Relaxed structures from a DFT study of Sc on Ga's site at the threading edge (a-type) dislocation in GaN (P63mc)

They can include metastable forms and reference structures, such as a clean host or a free molecule. Learned potentials proposed many of the starting structures, and made any amorphous part.

The defect in the dipole's cell (Ga339N340Sc, charge -2), relaxed in r2SCAN:
680
Lattice="27.1054 0 -0.0001 1.511 27.6512 -0.0001 0 0 10.3674" pbc="T T T"
Ga 19.523 7.014 0
Ga 22.72 7.037 -0.001
Ga 17.974 9.809 0.004
Ga 21.074 9.775 0.004
Ga 14.911 9.945 0.003
Ga 24.165 9.853 0.005
Ga 27.194 10.046 0.004
Ga 11.896 10.131 0.003
Ga 19.519 12.547 0.006
Ga 22.579 12.569 0.006
Ga 16.497 12.695 0.004
Ga 25.588 12.767 0.004
Ga 13.501 12.896 0.003
Ga 1.445 13.055 0.003
Ga 10.527 13.123 0.003
Ga 4.453 13.263 0.003
Ga 7.515 13.284 0.003
Ga 21.038 15.264 0.004
Ga 18.053 15.425 0.004
Ga 24.019 15.469 0.004
Ga 15.077 15.661 0.004
Ga 26.984 15.763 0.005
Ga 12.079 15.861 0.005
Ga 2.898 15.97 0.006
Ga 9.047 16.013 0.006
Ga 5.97 16.054 0.005
Ga 22.417 18.12 -0.001
Ga 16.722 18.406 0.007
Ga 25.34 18.466 0.009
Ga 13.695 18.602 0.005
Ga 1.278 18.679 0.006
Ga 10.622 18.746 0.005
Ga 4.381 18.794 0.005
Ga 7.508 18.814 0.005
Ga 18.786 21.094 0.002
Ga 23.275 21.119 0.002
Ga 26.525 21.33 -0.001
Ga 12.33 21.447 0
Ga 2.665 21.488 0
Ga 9.116 21.542 0.001
Ga 5.896 21.558 0.001
Ga 17.47 23.891 -0.001
Ga 24.606 23.912 0.001
Ga 27.973 24.104 -0.001
Ga 19.336 26.509 0
Ga 22.733 26.511 0
N 17.978 9.82 1.949
N 21.077 9.784 1.948
N 24.169 9.863 1.948
N 14.907 9.959 1.95
N 11.878 10.149 1.948
N 27.21 10.058 1.946
N 3.035 10.378 1.927
N 8.943 10.42 1.927
N 5.988 10.651 1.904
N 19.526 12.564 1.941
N 22.573 12.585 1.94
N 16.503 12.707 1.945
N 25.581 12.778 1.943
N 13.509 12.916 1.948
N 1.437 13.066 1.941
N 10.533 13.136 1.942
N 4.438 13.292 1.934
N 7.526 13.314 1.934
N 21.037 15.296 1.924
N 18.047 15.43 1.936
N 24.023 15.473 1.935
N 15.082 15.682 1.947
N 26.976 15.779 1.945
N 12.087 15.878 1.947
N 2.888 15.987 1.944
N 9.057 16.029 1.945
N 5.971 16.066 1.944
N 19.573 18.11 1.912
N 22.488 18.128 1.912
N 16.688 18.434 1.944
N 25.37 18.49 1.943
N 13.681 18.617 1.947
N 1.29 18.69 1.946
N 4.386 18.797 1.948
N 7.511 18.818 1.949
N 10.621 18.754 1.948
N 18.576 21.146 1.937
N 23.48 21.167 1.937
N 15.481 21.295 1.949
N 26.592 21.336 1.949
N 19.523 1.532 1.962
N 16.19 1.592 1.964
N 22.862 1.579 1.964
N 26.254 1.732 1.961
N 12.817 1.751 1.962
N 2.561 1.914 1.963
N 9.422 1.929 1.964
N 5.995 2.091 1.97
N 17.883 4.282 1.959
N 21.165 4.269 1.959
N 24.473 4.342 1.96
N 14.587 4.377 1.96
N 0.729 4.502 1.961
N 11.245 4.541 1.962
N 4.165 4.713 1.969
N 7.822 4.731 1.97
N 19.524 7.014 1.955
N 22.733 7.036 1.955
N 16.324 7.079 1.955
N 13.122 7.218 1.956
N 25.954 7.151 1.955
N 2.091 7.367 1.953
N 9.894 7.419 1.954
N 5.212 7.8 1.954
N 6.78 7.81 1.954
N 12.31 21.444 1.952
N 2.686 21.48 1.953
N 5.901 21.548 1.954
N 9.112 21.535 1.954
N 21.033 23.636 2.005
N 17.494 23.884 1.969
N 24.581 23.899 1.969
N 14.124 24.062 1.96
N 27.97 24.081 1.96
N 4.205 24.223 1.959
N 10.804 24.21 1.959
N 7.508 24.268 1.959
N 19.347 26.461 1.972
N 22.722 26.462 1.972
N 15.933 26.64 1.963
N 26.151 26.64 1.962
N 2.449 26.816 1.961
N 12.551 26.817 1.961
N 5.833 26.969 1.963
N 9.179 26.969 1.963
Ga 19.914 19.94 2.495
Ga 22.143 19.957 2.493
Ga 17.849 0.674 2.59
Ga 21.196 0.673 2.59
Ga 14.469 0.829 2.59
Ga 24.591 0.827 2.59
Ga 0.892 1.004 2.591
Ga 11.083 1.007 2.59
Ga 4.31 1.175 2.588
Ga 7.68 1.176 2.587
Ga 16.217 3.439 2.591
Ga 19.521 3.379 2.591
Ga 22.833 3.424 2.591
Ga 12.881 3.59 2.59
Ga 26.187 3.567 2.59
Ga 2.483 3.753 2.594
Ga 9.5 3.771 2.593
Ga 5.996 3.969 2.595
Ga 17.909 6.122 2.593
Ga 21.135 6.107 2.593
Ga 14.686 6.217 2.592
Ga 24.374 6.178 2.592
Ga 0.528 6.333 2.591
Ga 11.45 6.378 2.59
Ga 3.817 6.529 2.592
Ga 8.177 6.551 2.593
Ga 19.52 8.849 2.597
Ga 16.402 8.917 2.597
Ga 22.649 8.869 2.597
Ga 25.757 8.982 2.598
Ga 13.324 9.057 2.597
Ga 1.699 9.186 2.599
Ga 10.292 9.245 2.598
Ga 4.611 9.551 2.593
Ga 7.379 9.568 2.592
Ga 17.979 11.65 2.598
Ga 21.057 11.61 2.597
Ga 24.131 11.692 2.598
Ga 14.945 11.799 2.597
Ga 27.151 11.896 2.596
Ga 11.946 11.996 2.596
Ga 3.008 12.195 2.596
Ga 8.973 12.238 2.595
Ga 5.988 12.404 2.596
Ga 19.512 14.38 2.595
Ga 22.574 14.401 2.595
Ga 16.499 14.539 2.595
Ga 25.583 14.607 2.595
Ga 13.523 14.763 2.595
Ga 1.44 14.896 2.596
Ga 10.529 14.967 2.596
Ga 4.448 15.096 2.598
Ga 7.507 15.117 2.598
Ga 21.037 17.094 2.579
Ga 18.057 17.25 2.59
Ga 24.014 17.292 2.59
Ga 15.127 17.529 2.595
Ga 26.943 17.616 2.596
Ga 12.113 17.716 2.595
Ga 2.865 17.811 2.597
Ga 5.954 17.889 2.596
Ga 9.052 17.854 2.596
Ga 16.972 20.26 2.591
Ga 25.095 20.31 2.592
Ga 1.126 20.517 2.589
Ga 13.851 20.452 2.588
Ga 4.312 20.628 2.591
Ga 10.688 20.588 2.59
Ga 7.505 20.65 2.592
Ga 19.148 22.918 2.598
Ga 22.92 22.937 2.598
Ga 15.749 23.121 2.584
Ga 26.334 23.157 2.586
Ga 2.572 23.313 2.588
Ga 12.426 23.281 2.587
Ga 5.868 23.386 2.589
Ga 9.143 23.374 2.589
Ga 21.034 25.538 2.595
Ga 17.592 25.721 2.587
Ga 24.483 25.733 2.587
Ga 14.2 25.899 2.588
Ga 27.893 25.915 2.589
Ga 4.172 26.066 2.588
Ga 7.507 26.115 2.588
Ga 10.834 26.056 2.588
N 17.913 6.13 4.546
N 21.128 6.117 4.546
N 14.711 6.221 4.545
N 24.348 6.187 4.545
N 0.446 6.329 4.541
N 11.536 6.369 4.541
N 3.56 6.495 4.522
N 8.439 6.516 4.522
N 19.517 8.846 4.541
N 16.404 8.909 4.541
N 22.643 8.867 4.54
N 13.342 9.045 4.539
N 25.74 8.974 4.538
N 1.661 9.171 4.534
N 10.334 9.226 4.535
N 4.539 9.541 4.504
N 7.454 9.558 4.505
N 17.969 11.634 4.537
N 21.056 11.598 4.536
N 24.139 11.677 4.536
N 14.939 11.784 4.539
N 27.157 11.884 4.536
N 11.943 11.979 4.539
N 3.004 12.192 4.527
N 8.979 12.234 4.528
N 5.99 12.371 4.516
N 19.5 14.351 4.526
N 22.588 14.373 4.526
N 16.494 14.527 4.534
N 25.59 14.597 4.533
N 13.516 14.744 4.54
N 1.446 14.886 4.535
N 10.522 14.955 4.537
N 4.454 15.079 4.532
N 7.501 15.1 4.533
N 21.039 17.016 4.496
N 18.084 17.245 4.519
N 23.992 17.288 4.519
N 15.145 17.512 4.54
N 26.926 17.605 4.538
N 12.117 17.703 4.542
N 2.86 17.8 4.54
N 9.049 17.843 4.541
N 5.951 17.88 4.54
N 20.246 19.857 4.543
N 21.817 19.869 4.543
N 17.123 20.244 4.546
N 24.947 20.297 4.546
N 13.898 20.444 4.548
N 28.187 20.513 4.547
N 4.299 20.628 4.546
N 7.503 20.649 4.546
N 10.7 20.584 4.547
N 5.866 23.396 4.55
N 9.143 23.382 4.55
N 17.846 0.7 4.557
N 21.199 0.701 4.557
N 14.47 0.853 4.554
N 24.589 0.855 4.553
N 0.888 1.032 4.554
N 11.086 1.03 4.554
N 4.313 1.206 4.558
N 7.677 1.206 4.558
N 19.52 3.398 4.552
N 22.83 3.447 4.551
N 16.218 3.458 4.552
N 12.891 3.607 4.551
N 26.176 3.589 4.551
N 2.467 3.77 4.557
N 9.516 3.783 4.558
N 5.996 4.032 4.57
N 19.197 22.937 4.574
N 22.874 22.956 4.574
N 15.769 23.124 4.553
N 26.315 23.164 4.553
N 2.564 23.325 4.551
N 12.432 23.288 4.551
N 21.034 25.577 4.579
N 17.598 25.741 4.555
N 24.477 25.757 4.554
N 14.204 25.918 4.553
N 27.89 25.939 4.553
N 4.173 26.089 4.553
N 7.506 26.132 4.552
N 10.832 26.075 4.553
Ga 4.885 7.713 5.088
Ga 7.111 7.729 5.088
Ga 16.188 1.613 5.181
Ga 19.522 1.551 5.182
Ga 22.863 1.604 5.181
Ga 12.819 1.77 5.18
Ga 26.251 1.756 5.181
Ga 2.557 1.937 5.18
Ga 9.426 1.948 5.18
Ga 5.996 2.124 5.177
Ga 17.883 4.291 5.181
Ga 21.163 4.279 5.181
Ga 14.593 4.385 5.179
Ga 24.466 4.354 5.179
Ga 0.71 4.509 5.176
Ga 11.264 4.545 5.176
Ga 4.121 4.732 5.181
Ga 7.867 4.75 5.182
Ga 19.522 7.014 5.184
Ga 22.719 7.036 5.183
Ga 16.335 7.075 5.182
Ga 25.91 7.147 5.181
Ga 13.167 7.21 5.18
Ga 1.946 7.352 5.181
Ga 10.043 7.401 5.18
Ga 17.974 9.809 5.188
Ga 21.074 9.775 5.188
Ga 14.911 9.945 5.187
Ga 24.165 9.852 5.188
Ga 27.194 10.046 5.187
Ga 11.896 10.131 5.186
Ga 3.012 10.374 5.182
Ga 8.969 10.415 5.182
Ga 5.99 10.573 5.171
Ga 19.519 12.547 5.19
Ga 22.579 12.568 5.19
Ga 16.497 12.695 5.188
Ga 25.588 12.767 5.188
Ga 13.502 12.896 5.187
Ga 1.444 13.056 5.187
Ga 10.527 13.123 5.187
Ga 4.452 13.264 5.187
Ga 7.515 13.285 5.187
Ga 21.038 15.261 5.187
Ga 18.053 15.425 5.187
Ga 24.019 15.469 5.188
Ga 15.078 15.664 5.187
Ga 26.982 15.766 5.188
Ga 12.08 15.862 5.189
Ga 2.897 15.972 5.189
Ga 9.047 16.013 5.189
Ga 5.97 16.054 5.189
Ga 19.648 18.099 5.183
Ga 22.417 18.116 5.184
Ga 16.73 18.415 5.189
Ga 25.332 18.476 5.19
Ga 13.699 18.604 5.189
Ga 1.274 18.682 5.19
Ga 10.623 18.746 5.189
Ga 4.38 18.794 5.189
Ga 7.508 18.815 5.188
Ga 18.842 21.111 5.18
Ga 23.22 21.133 5.18
Ga 15.568 21.287 5.182
Ga 26.51 21.333 5.183
Ga 12.335 21.448 5.183
Ga 2.66 21.488 5.184
Ga 9.117 21.542 5.184
Ga 5.895 21.558 5.184
Ga 21.034 23.698 5.213
Ga 17.511 23.9 5.179
Ga 24.564 23.919 5.18
Ga 14.135 24.079 5.18
Ga 27.959 24.103 5.181
Ga 4.202 24.245 5.181
Ga 10.805 24.229 5.181
Ga 7.507 24.287 5.182
Ga 19.342 26.493 5.181
Ga 22.727 26.495 5.181
Ga 15.937 26.664 5.182
Ga 26.147 26.668 5.182
Ga 2.447 26.845 5.181
Ga 12.551 26.841 5.181
Ga 5.836 26.997 5.18
Ga 9.176 26.995 5.18
N 19.523 1.532 7.148
N 16.189 1.593 7.146
N 22.863 1.581 7.146
N 26.255 1.732 7.145
N 12.816 1.751 7.145
N 2.561 1.914 7.147
N 9.422 1.929 7.147
N 17.883 4.283 7.143
N 21.165 4.269 7.143
N 24.473 4.342 7.143
N 14.587 4.378 7.143
N 0.729 4.502 7.145
N 11.245 4.541 7.145
N 19.524 7.014 7.139
N 22.733 7.036 7.139
N 16.324 7.079 7.139
N 13.122 7.219 7.14
N 25.954 7.151 7.139
N 2.091 7.367 7.137
N 9.894 7.419 7.137
N 5.212 7.799 7.137
N 6.78 7.81 7.138
N 17.978 9.82 7.133
N 21.077 9.784 7.132
N 24.169 9.863 7.131
N 14.907 9.959 7.134
N 11.878 10.148 7.131
N 27.21 10.058 7.129
N 3.035 10.378 7.111
N 8.943 10.42 7.111
N 5.988 10.651 7.088
N 19.526 12.564 7.125
N 22.573 12.585 7.124
N 16.503 12.707 7.129
N 25.581 12.777 7.127
N 13.509 12.916 7.131
N 1.437 13.066 7.125
N 10.533 13.136 7.126
N 4.438 13.292 7.118
N 7.526 13.314 7.118
N 21.037 15.296 7.108
N 18.047 15.43 7.12
N 24.023 15.473 7.119
N 15.081 15.681 7.13
N 26.977 15.778 7.128
N 12.086 15.877 7.13
N 2.888 15.987 7.127
N 9.057 16.029 7.128
N 5.971 16.066 7.128
N 19.573 18.111 7.097
N 22.488 18.129 7.098
N 16.687 18.431 7.125
N 25.372 18.488 7.124
N 13.681 18.616 7.131
N 1.29 18.689 7.13
N 4.386 18.797 7.132
N 7.511 18.818 7.132
N 10.621 18.754 7.132
N 18.572 21.135 7.106
N 23.483 21.156 7.107
N 15.48 21.295 7.133
N 26.593 21.336 7.133
N 12.309 21.444 7.136
N 2.687 21.48 7.136
N 5.901 21.548 7.137
N 9.112 21.535 7.137
N 17.478 23.89 7.141
N 24.596 23.906 7.14
N 14.12 24.064 7.14
N 27.974 24.083 7.14
N 4.206 24.223 7.141
N 10.802 24.211 7.142
N 7.508 24.268 7.142
N 15.932 26.641 7.146
N 26.152 26.641 7.146
N 2.449 26.817 7.144
N 12.55 26.817 7.144
N 5.833 26.969 7.146
N 9.179 26.97 7.146
N 5.995 2.091 7.154
N 4.165 4.713 7.153
N 7.822 4.732 7.154
N 21.032 23.634 7.219
N 19.341 26.465 7.151
N 22.728 26.466 7.15
Ga 19.914 19.94 7.683
Ga 22.143 19.958 7.682
Ga 17.846 0.677 7.775
Ga 21.2 0.676 7.775
Ga 14.468 0.831 7.773
Ga 24.592 0.828 7.774
Ga 0.892 1.004 7.774
Ga 11.082 1.007 7.774
Ga 4.31 1.175 7.771
Ga 7.68 1.176 7.771
Ga 16.216 3.44 7.774
Ga 19.521 3.38 7.775
Ga 22.833 3.425 7.774
Ga 12.881 3.591 7.774
Ga 26.187 3.568 7.774
Ga 2.483 3.753 7.777
Ga 9.499 3.771 7.777
Ga 5.996 3.969 7.778
Ga 17.909 6.122 7.777
Ga 21.135 6.107 7.777
Ga 14.686 6.218 7.775
Ga 24.374 6.178 7.776
Ga 0.529 6.333 7.775
Ga 11.45 6.378 7.774
Ga 3.817 6.529 7.776
Ga 8.177 6.551 7.777
Ga 19.52 8.849 7.78
Ga 16.402 8.917 7.781
Ga 22.649 8.87 7.781
Ga 25.757 8.982 7.781
Ga 13.324 9.057 7.781
Ga 1.699 9.186 7.782
Ga 10.292 9.245 7.782
Ga 4.611 9.551 7.776
Ga 7.379 9.568 7.776
Ga 17.979 11.65 7.781
Ga 21.057 11.61 7.781
Ga 24.131 11.692 7.781
Ga 14.945 11.799 7.781
Ga 27.152 11.896 7.779
Ga 11.946 11.996 7.779
Ga 3.008 12.195 7.779
Ga 8.973 12.238 7.779
Ga 5.989 12.404 7.78
Ga 19.512 14.38 7.778
Ga 22.574 14.401 7.778
Ga 16.499 14.539 7.779
Ga 25.583 14.607 7.778
Ga 13.523 14.763 7.779
Ga 1.44 14.895 7.78
Ga 10.529 14.967 7.78
Ga 4.448 15.096 7.782
Ga 7.507 15.117 7.782
Ga 21.037 17.094 7.762
Ga 18.057 17.25 7.774
Ga 24.015 17.292 7.774
Ga 15.125 17.527 7.778
Ga 26.944 17.614 7.779
Ga 12.112 17.716 7.778
Ga 2.866 17.81 7.78
Ga 5.954 17.889 7.78
Ga 9.052 17.854 7.78
Ga 16.967 20.255 7.769
Ga 25.098 20.305 7.77
Ga 1.128 20.516 7.772
Ga 13.849 20.451 7.771
Ga 4.313 20.628 7.774
Ga 10.688 20.587 7.774
Ga 7.505 20.65 7.775
Ga 19.086 22.904 7.768
Ga 22.981 22.924 7.767
Ga 15.736 23.121 7.767
Ga 26.345 23.158 7.768
Ga 2.574 23.313 7.77
Ga 12.423 23.281 7.77
Ga 5.869 23.386 7.772
Ga 9.142 23.374 7.772
Ga 21.034 25.572 7.765
Ga 17.589 25.723 7.774
Ga 24.486 25.736 7.775
Ga 14.199 25.9 7.772
Ga 27.895 25.916 7.772
Ga 4.172 26.066 7.771
Ga 7.507 26.115 7.771
Ga 10.834 26.056 7.771
N 17.838 0.712 9.742
N 21.208 0.713 9.741
N 14.468 0.856 9.737
N 24.592 0.858 9.737
N 0.89 1.033 9.738
N 11.084 1.031 9.738
N 4.313 1.207 9.742
N 7.676 1.206 9.742
N 19.52 3.401 9.736
N 16.216 3.462 9.735
N 22.832 3.451 9.735
N 12.89 3.608 9.735
N 26.177 3.591 9.734
N 2.467 3.77 9.741
N 9.516 3.784 9.741
N 17.913 6.131 9.73
N 21.128 6.118 9.73
N 14.711 6.223 9.728
N 24.349 6.188 9.728
N 0.447 6.329 9.725
N 11.535 6.369 9.725
N 3.56 6.495 9.705
N 8.439 6.516 9.706
N 19.517 8.847 9.725
N 16.404 8.91 9.724
N 22.643 8.867 9.724
N 13.342 9.046 9.723
N 25.74 8.974 9.721
N 1.661 9.171 9.717
N 10.334 9.226 9.718
N 4.539 9.541 9.688
N 7.454 9.557 9.688
N 17.97 11.635 9.72
N 21.056 11.598 9.72
N 24.139 11.677 9.719
N 14.939 11.784 9.722
N 27.157 11.883 9.72
N 11.942 11.978 9.723
N 3.005 12.191 9.711
N 8.979 12.234 9.711
N 5.99 12.37 9.7
N 19.501 14.352 9.71
N 22.588 14.374 9.71
N 16.494 14.527 9.718
N 25.59 14.597 9.717
N 13.515 14.742 9.723
N 1.448 14.884 9.718
N 10.522 14.955 9.72
N 4.455 15.078 9.716
N 7.501 15.1 9.716
N 21.039 17.019 9.679
N 18.083 17.245 9.703
N 23.993 17.289 9.704
N 15.139 17.507 9.723
N 26.932 17.599 9.721
N 12.115 17.702 9.725
N 2.863 17.798 9.723
N 9.048 17.842 9.724
N 5.952 17.879 9.723
N 20.238 19.868 9.732
N 21.822 19.881 9.732
N 17.098 20.228 9.727
N 24.972 20.281 9.727
N 13.889 20.441 9.731
N 28.196 20.51 9.73
N 4.301 20.627 9.73
N 7.503 20.649 9.73
N 10.697 20.583 9.73
N 19.056 22.897 9.725
N 23.015 22.921 9.725
N 15.737 23.122 9.736
N 26.346 23.163 9.736
N 2.573 23.324 9.734
N 12.424 23.288 9.734
N 5.868 23.396 9.733
N 9.141 23.382 9.733
N 21.035 25.648 9.738
N 17.592 25.74 9.742
N 24.484 25.757 9.742
N 14.199 25.919 9.737
N 27.894 25.94 9.737
N 4.175 26.09 9.737
N 7.506 26.133 9.736
N 10.831 26.076 9.737
N 5.996 4.032 9.754
Ga 4.885 7.713 10.272
Ga 7.111 7.729 10.272
Sc 21.033 23.628 10.265
Ga 16.183 1.619 10.365
Ga 19.522 1.553 10.364
Ga 22.868 1.61 10.366
Ga 12.817 1.772 10.364
Ga 26.252 1.758 10.365
Ga 2.558 1.938 10.364
Ga 9.426 1.948 10.364
Ga 5.996 2.125 10.361
Ga 17.882 4.292 10.365
Ga 21.163 4.28 10.365
Ga 14.591 4.388 10.363
Ga 24.468 4.357 10.363
Ga 0.711 4.51 10.36
Ga 11.263 4.545 10.359
Ga 4.122 4.733 10.365
Ga 7.867 4.75 10.365
Ga 16.335 7.076 10.366
Ga 25.911 7.148 10.365
Ga 13.167 7.211 10.363
Ga 1.946 7.353 10.364
Ga 10.043 7.401 10.364
Ga 3.012 10.373 10.366
Ga 8.969 10.414 10.366
Ga 5.99 10.573 10.355
Ga 19.648 18.101 10.366
Ga 15.552 21.284 10.366
Ga 14.121 24.08 10.366
Ga 4.206 24.246 10.365
Ga 10.801 24.23 10.365
Ga 7.507 24.287 10.366
Ga 15.933 26.666 10.366
Ga 26.151 26.671 10.366
Ga 2.449 26.846 10.365
Ga 12.549 26.842 10.365
Ga 5.837 26.997 10.363
Ga 9.175 26.996 10.363
